{"compound": "Ti₅B₂Se", "space_group": "I4/mcm, tetragonal", "method": "TASK", "density of states within about 0.4 eV of the Fermi level [states/eV per atom]": 0.944}
{"compound": "Pt₃Co", "system": "thin (111)-oriented layer, ~11 Å thick, outermost Co replaced by Fe", "method": "r2SCAN", "density of states within about 0.2 eV of the Fermi level [states/eV per atom]": 0.828, "spin polarisation near the Fermi level [%]": -21.37, "largest spin moment on one atom [μB]": 3.547}
{"compound": "VZr₃Te₈", "space_group": "R3̄m, rhombohedral", "method": "r²SCAN+D3(BJ)", "lattice constant a [Å]": 7.808, "lattice constant c [Å]": 20.85, "density [g/cm³]": 6.088, "mean distance to the nearest neighbour [Å]": 2.834, "mean spacing of the layers [Å]": 6.951}
{"compound": "InAgRbCl₆", "space_group": "C2, monoclinic", "system": "(100) slab, 6.9 Å thick film", "method": "LDA", "remark": "doubtful: it includes the strain energy of another functional's geometry", "surface energy [J/m²]": 0.22}
{"compound": "GaSF", "space_group": "P3m1, trigonal", "system": "two-dimensional structure, 1-layer-thick film", "method": "HISS", "computed smallest direct gap [eV]": 5.352}
{"compound": "TiZrHfN₃", "space_group": "P6̄m2, hexagonal", "system": "tin on the hafnium site (site 1 of 2), substituted fraction x = 1/8", "method": "LDA", "density of states within about 0.4 eV of the Fermi level [states/eV per atom]": 0.316}
{"compound": "AlAgS₂", "space_group": "R3̄m, rhombohedral", "method": "HSE06", "computed widest gap near the Fermi level [eV]": 2.683, "computed gap between filled and empty levels [eV]": 2.683, "experiment": "AlAgS2 (chalcopyrite, I-42d): band gap 3.13 eV"}
{"compound": "Mg3Ag2Ga9", "space_group": "C2/m", "system": "(100) surface, 12.0 Å film", "method": "WC", "remark": "doubtful: it includes the strain energy of another functional's geometry", "surface energy [J/m²]": 0.84}
{"compound": "Zn₄AgSc", "space_group": "P6₃mc, hexagonal", "method": "r2SCAN", "density [g/cm³]": 7.276, "mean distance to the nearest neighbour [Å]": 2.649, "lattice constant a [Å]": 5.070, "lattice constant c [Å]": 8.496, "mean distance from Sc to its 16 nearest neighbours [Å]": 3.029, "mean distance from Ag to its 16 nearest neighbours [Å]": 3.033}
{"compound": "Sn₂InMg₉", "space_group": "P4/mmm, tetragonal", "system": "neutral hydrogen interstitial, calculated in a cell of 24 atoms", "method": "AM05", "remark": "doubtful", "density of states within about 0.4 eV of the Fermi level [states/eV per atom]": 0.346}
{"compound": "NbPt2Pd6", "space_group": "C2/m", "system": "(100) surface, 11.1 Å film", "method": "r²SCAN+SOC", "surface energy [J/m²]": 1.78}
{"compound": "CaSb₂O₄", "space_group": "C2/m, monoclinic", "system": "neutral hydrogen interstitial, relative to the pure elements, supercell of 28 atoms", "method": "HSE06+D3(BJ)", "remark": "doubtful: it includes the strain energy of another functional's geometry", "formation energy [eV]": 1.46}
{"compound": "GaSn₂CuO₄", "space_group": "C2/m, monoclinic", "method": "SevenNet-l3i5 (machine-learned potential)", "volume [Å³ per atom]": 15.1}
{"compound": "Ga₂ZnCuLa", "space_group": "I4̄m2, tetragonal", "method": "PET-MAD-S 1.6 (machine-learned potential)", "formation energy [eV per atom]": -0.54}
{"compound": "MnAgAl2", "space_group": "P4/mmm", "system": "(110) surface, 9.8 Å film", "method": "PBEsol", "net magnetic moment [μB per atom]": 0.61}
{"compound": "tetragonal TiPbO₃", "system": "antimony on the lead site, substituted fraction x = 1/8", "method": "HSE06", "remark": "doubtful", "computed widest gap near the Fermi level [eV]": 2.630, "net spin moment of the cell [μB]": 0.999}
{"compound": "sulvanite-type Cu3VTe4", "space_group": "P-43m", "system": "Pt substituting for Cu, 1 in 12", "method": "HSE06", "computed widest gap near the Fermi level [eV]": 0.859, "computed gap between filled and empty levels [eV]": 0.000}
{"compound": "Ru₃TaSi₂", "space_group": "P4/mmm, tetragonal", "method": "r2SCAN", "volume [Å³ per atom]": 13.4}
{"compound": "Ag₂SiTe₃", "space_group": "Cc, monoclinic", "system": "(010) slab, 13.3 Å thick film", "method": "MS0", "remark": "doubtful: it includes the strain energy of another functional's geometry", "surface energy [J/m²]": 0.31}
{"compound": "NbSi", "space_group": "P2₁3, cubic", "system": "neutral silicon vacancy, Si-rich case, periodic cell with 32 atoms", "method": "r2SCAN", "formation energy [eV]": 2.93}
{"compound": "ordered Sr₀.₅Ca₁.₅Ge", "space_group": "Pmc2₁, orthorhombic", "system": "(110) slab, 12.8 Å thick film", "method": "r2SCAN", "ionization potential [eV]": 2.47}
{"compound": "YPt2In", "space_group": "P21/m", "method": "PBEsol", "volume [Å³ per atom]": 19.7}
{"compound": "LaZrSbO6", "space_group": "P312", "system": "(11-20) surface, 8.1 Å film", "method": "r²SCAN+D3(BJ)-ATM", "surface energy [J/m²]": 1.45}
{"compound": "Zn₆S₅Se", "space_group": "P31m, trigonal", "method": "PET-OMAD-S (machine-learned potential)", "volume [Å³ per atom]": 19.7}
{"compound": "Ta2Nb", "space_group": "P-3m1", "system": "(10-10) surface, 16.1 Å film", "method": "PBEsol", "density of states within about 0.2 eV of the Fermi level [states/eV per atom]": 1.399}
{"compound": "LuHOSe", "space_group": "P2₁/m, monoclinic", "system": "(100) slab, 5.1 Å thick film", "method": "HSE06", "distance between the film's outermost nuclei [Å]": 3.647, "shortest distance between two atoms [Å]": 0.968}
{"compound": "In3AlN2As2", "space_group": "Cm", "method": "r2SCAN", "density of states within about 0.2 eV of the Fermi level [states/eV per atom]": 0.120}
{"compound": "ZnSe", "space_group": "Cm", "system": "Mg substituting for Zn (site 3 of 6), 1 in 18", "method": "r2SCAN", "lattice constant a [Å]": 6.956, "lattice constant b [Å]": 4.016, "lattice constant c [Å]": 19.84, "mean distance from the doped site to its 4 nearest neighbours [Å]": 2.545, "change in volume per atom [%]": 0.842}
{"compound": "ordered Hf₀.₇₅Zr₀.₂₅O₂", "space_group": "I4̄2m, tetragonal", "system": "niobium on the hafnium site (site 2 of 2), substituted fraction x = 1/12", "method": "LDA", "net spin moment of the cell [μB]": 0.998, "largest spin moment on one atom [μB]": 0.691}
{"compound": "Ni₃Mn₂Si", "space_group": "P6₃/mmc, hexagonal", "system": "copper on the silicon site, substituted fraction x = 1/6", "method": "HSE06", "substitution energy [eV]": 2.19}
{"compound": "AgPdPtB", "space_group": "R3m, rhombohedral", "system": "(112̄0) slab, 7.7 Å thick film", "method": "HSE06", "work function [eV]": 4.84}
{"compound": "Al₃Ni₂Rh", "space_group": "P4/mmm, tetragonal", "method": "r2SCAN", "density of states within about 0.4 eV of the Fermi level [states/eV per atom]": 0.403}